- amorphous SiO₂ with 4.1 OH/nm², band of the O-H stretch of OH bonded to Hf (one mode per cell) at the reacting site after the step (O)2HfCl2* + H2O → (O)2HfCl(OH)* + HCl (earlier: HfCl4 binds at O-H and loses Cl as HCl, then the grafted group loses Cl as HCl to another O-H), 1.5 nm² cell: HSE06-D3(BJ) (remark: one small patch, and a learned potential made the glass; the product may have lower forms) mean length of the bonds involved in the stretch 0.955 Å
- OH-covered monoclinic HfO₂(1̄11) (2.3 terminal OH nm⁻², 2.3 bridging OH nm⁻²), band of the Hf-O stretch of O bonded to two Hf (mixed with the antisymmetric Hf-O stretch of O bonded to four Hf; one mode per cell) at the reacting site after the step O-H* + Hf(OMe)4 → O-Hf(OMe)3* + MeOH, 1.3 nm² cell: PBEsol (remark: the product may have lower forms) mean length of the bonds involved in the stretch 2.057 Å
- amorphous Si3N4 with 4.3 NH2 and 4.3 NH per nm², band of the antisymmetric Si-C stretch of CH3 bonded to Si (mixed with the rock of CH3 bonded to Si; the lower in wavenumber of 2 such; 2 modes per cell) at the reacting site after the step N-H* + SiMe3(NMe2) → N-SiMe3* + HNMe2, 1.2 nm² cell: PBEsol (remark: one small patch, and a learned potential made the glass; the product may have lower forms) mean length of the bonds involved in the stretch 1.878 Å
- amorphous InGaZnO₄ with 6.9 OH/nm², band of the O-H stretch of weakly hydrogen-bonded OH bonded to Ga (one mode per cell) at the reacting site before the step O-H* + AlMe3 → O-AlMe2* + CH4, 1.2 nm² cell: rev-vdW-DF2 (remark: one small patch, and a learned potential made the glass) mean length of the bonds involved in the stretch 0.974 Å
- bare Ir(111) surface, band of the Ir-C stretch of CH3 bonded to Ir (one mode per cell) at the reacting site after the step Pt(MeCp)Me3 → Pt(MeCp)Me2* + Me*, 1.0 nm² cell: rev-vdW-DF2 (remark: other bonds also changed, which the equation doesn't show; the product may have lower forms) mean length of the bonds involved in the stretch 2.126 Å
- bare Ru(0001) surface, band of the symmetric Ru-N stretch of N bonded to two C and two Ru (mixed with the motion of the slab's own bonds; one mode per cell) at the reacting site before the step SiMe3* → SiMe2* + Me* (earlier: SiMe3(NMe2) dissociates at its bond to NMe2), 1.0 nm² cell: r2SCAN+rVV10 mean length of the bonds involved in the stretch 2.152 Å, interatomic force constant along the bond axis, from the Cartesian Hessian 4.8 eV/Å², relative contribution of the named vibration to the band 44 %
- clean p(2×2)-reconstructed Si(100) surface with asymmetric dimers, band of the Hf-Cl stretch of Cl bonded to Hf (the higher in wavenumber of 2 such; one mode per cell) at the reacting site before the step HfCl3* → HfCl2* + Cl* (earlier: HfCl4 dissociates at its bond to Cl), 1.2 nm² cell: rev-vdW-DF2 mean length of the bonds involved in the stretch 2.306 Å
- bare Mo(110) surface, band of the C-H stretch of CH3 bonded to Mo and Si (the 3rd highest in wavenumber of 3 such; one mode per cell) at the reacting site after the step SiHMe3 → SiMe3* + H*, 1.1 nm² cell: PBEsol (remark: the product may have lower forms) mean length of the bonds involved in the stretch 1.151 Å